DFT results

formula  space group  method  remark  result
RuSn  Pm-3m  PBEsol+DMFT  -  largest long-lived d-shell local moment in the paramagnetic state 0.064 μ_B; largest instantaneous d-electron local moment 1.429 μ_B; m*/m_band 1.152
Ga2LaMn2  I4/mmm, No. 139  PBEsol+DMFT  not the ground state  largest long-lived d-shell local moment in the paramagnetic state 3.585 μ_B; largest instantaneous d-electron local moment 3.730 μ_B